Q: What does rev-vdW-DF2 give for Hf4Zr2GaBi2 (Amm2) (remark: doubtful: it includes the strain energy of another functional's geometry)?
A: The energy of mixing from Hf6GaBi2 and Zr6GaBi2 in the P-62m structure is -35.55 meV/atom.